Calculated properties

| Formula | Space group | Functional | Bulk modulus [GPa] |
|---|---|---|---|
| AlSiO3 | P-31m | SevenNet-l3i5+D3(BJ) (machine-learned potential) | 116 |